Computed values

* bare Si0.75Ge0.25(001)-2×1 surface, epitaxially strained to silicon (−1.0%), reaction Te (adatom) + Si (top layer) → Te (top layer) + Si (adatom) (an adatom's exchange into the top layer), 2.36 nm² slab cell: HSE06-D3(BJ)//r2SCAN+rVV10 (remark: not checked against measurements; a bare dimer is flat rather than buckled in some state; one random arrangement of the alloy) ΔE‡ (largest minimum-to-saddle-point energy rise) 2.01 eV, reverse activation barrier, largest minimum-to-saddle rise 1.15 eV
* a shorted capacitor of polar (Pca21) Hf0.5Zr0.5O2 (001) between Mo(110) electrodes, 8 cation planes thick, ordered alloy, bcc Mo strained to fit the film, abrupt single-domain model, polarization counted from cubic fluorite, with Ta in place of the metal of the electrode's first plane at its top interface, polarized toward the top interface, planes counted from the interface that the polarization points away from: r2SCAN+rVV10 (remark: not checked against measurements) out-of-plane polar shift between the cation and anion sublattices at cation layer 2 0.26 Å, out-of-plane polar shift between the cation and anion sublattices at cation layer 3 0.27 Å, out-of-plane polar shift between the cation and anion sublattices at cation layer 4 0.27 Å, out-of-plane polar shift between the cation and anion sublattices at cation layer 5 0.28 Å, out-of-plane polar shift between the cation and anion sublattices at cation layer 6 0.28 Å, out-of-plane polar shift between the cation and anion sublattices at cation layer 7 0.28 Å
* F⁻-mediated scission of the Si-Si σ bond in SiH3-SiH3 in water (cluster model of silicon), 4 added explicit waters, c(etchant) = 1 mol/L, along the associative path: B3LYP-D4/C-PCM (remark: this method missed its lab check; rough, as its top isn't a saddle) G(top) − G(bottom) at 25 °C for the two points that set the ωB97M-V barrier 108.0 kJ/mol
* HCHO(ads) → HCO(ads) + H(ads) on Ru(0001) with 1.3 nm⁻² of preadsorbed 2,3-dimethylbutadiene, 1.59 nm² cell, dmbd: 2,3-dimethylbutadiene: harmonic transition-state theory on rev-vdW-DF2 (remark: this method missed its lab check on clean surfaces' barriers) log10 of the rate constant of the forward reaction in s⁻¹ at 200 °C 12.9, log10 of the rate constant of the forward reaction in s⁻¹ at 300 °C 13.0, log10 of the rate constant of the forward reaction in s⁻¹ at 400 °C 13.1
* (0001)-oriented α-Al2O3 with its surface hydroxylated to 15.3 bridging OH per nm², N atom (bonded to 2 C and Ga; accepting an H bond from O; one of 3 alike) of intact adsorbed Ga(NMe2)3, adsorption density 0.73 nm⁻²: HSE06 ΔSCF on r2SCAN+rVV10 geometries (remark: not checked against measurements) core-level N 1s binding-energy shift (relative to N bonded to 2 C and Ga in gaseous Ga(NMe2)3) -1.26 eV
* monoclinic HfO2 (space group P2_1/c, no. 14), W–vacancy defect pair (W_Hf–Va_Hf), total magnetic moment 1 μB for q = -1 and 0 μB for q = -2: r²SCAN (remark: one charge is never the lowest (negative U)) offset ΔQ of the potential energy curve minima for charge states -1 and -2 3.18 amu^½ Å, largest single-atom relaxation between charge states -1 and -2 0.23 Å
* surface step ZrI4* + AlCl2* → AlCl2I* + ZrI3* at the Al-terminated (110) facet of D0_23-type ZrAl3: r2SCAN+rVV10//rev-vdW-DF2 (remark: this method puts whole depositions too far uphill) surface reaction energy ΔE, each adsorbate in its own cell 0.18 eV
* θ-TaN(0001), with a full layer of NH in the places of the next N, reaction N-H* + Ta(NtBu)(NEtMe)3 → N-Ta(NtBu)(NEtMe)2* + HNEtMe (first ligand exchange), 0.89 nm² cell: r2SCAN+rVV10 (remark: crowded by its periodic images; its electronic state is in doubt) ZPE(TS) − ZPE(adsorbed state) -0.15 eV, ZPE(TS) − ZPE(separated reactants) -0.14 eV
* zinc-blende AlAs (space group F-43m), Cr on Al's site, charge -1, 4 unpaired electrons, no free-carrier scattering: PBEsol (partly with r2SCAN force constants) + T-matrix and Boltzmann transport (remark: the same calculation in r2SCAN missed its lab check on dopants that give free carriers; the defect's scattering is probably a little low; leaves out scattering by the defect's spin or reorientation; from a small supercell, whose images affect the defect strongly; sensitive to a small gap between the defect's levels) κph (T = 300 K, n_def = 1 × 10¹⁷ cm⁻³) 69.7 W/m·K, lattice thermal conductivity at 300 K for a defect concentration of 1 × 10¹⁸ cm⁻³ 64.2 W/m·K, phononic thermal conductivity at 300 K with 1 × 10¹⁹ defects per cubic centimetre 45.4 W/m·K, κL at 300 K with 1 × 10²⁰ defects/cm³ 20.0 W/m·K, phonon heat conductivity for 1 × 10²¹ defects per cubic centimeter at 300 K 5.94 W/m·K
* wurtzite GaN, Mn–S defect pair (Mn_Ga–S_N), spin-polarized, total moment 4 μB at charge state +1 and 5 μB at charge state 0, not the lowest-energy structure but a metastable one at charge state +1: r2SCAN + one-dimensional multiphonon theory with HSE06 coupling (remark: the carrier changes its orbital on the way; from an extrapolated curve; such values missed their lab check badly, and real capture can be far faster) hole capture cross section by direct multiphonon emission at 300 K for the defect in charge state 0 5.7e-15 cm²
* P-for-Al substitution at the NiAl(110)‖w-AlN(000-1) (N-terminated) coincidence interface, minimum-energy site, areal solute density 1/0.93 nm⁻², commensurate 8:11 surface cells, θ = 12.4°, ε(AlN) = 3.7%, -2.7%: r²SCAN (remark: an idealized interface, with no sites tried inside the AlN) smallest P-Ni spacing around the P solute 2.10 Å, smallest P-Al spacing around the P solute 2.50 Å, q_Bader of the P solute -0.73 e, atomic volume of the P solute (Voronoi) 10.5 Å³
* Ge–O bond cleavage in GeH(SiH3)2-OH (a cluster model of SiGe) by HF in aqueous solution, 3 added explicit waters, c(etchant) = 1 mol/L, along the associative path: PBE0-D3(BJ)/SMD//B3LYP-D4 (remark: this method missed its lab check) free energy of the pre-reaction complex with respect to the isolated reactants at 25 °C 13.3 kJ/mol, first transition-state Gibbs energy referenced to infinitely separated reactants (germanium–fluorine bond formation and 4 hydrogen transfers, 25 °C) 61.9 kJ/mol, Gibbs free energy of the intermediate (adduct) relative to the separated reactants at 25 °C 12.9 kJ/mol, ΔGPC relative to isolated reactants (T = 25 °C) 12.8 kJ/mol